DFT results

gaseous WCl5(NH2), name: amidopentachlorotungsten
functional: ωB97X-D3(BJ)
maximum Cl–W–N valence angle: 180 deg

gaseous WCl5(NHMe)⁻, doublet, anion of: pentachloro(methylamido)tungsten
functional: ωB97X-D3(BJ)
maximum Cl–W–N valence angle: 173 deg

gaseous WCl5(NH2)⁺, doublet, cation of: amidopentachlorotungsten
functional: ωB97X-D3(BJ)
maximum Cl–W–N valence angle: 180 deg

gaseous WCl5(NCO)⁻, doublet, anion of: pentachloro(isocyanato)tungsten
functional: ωB97X-D3(BJ)
maximum Cl–W–N valence angle: 180 deg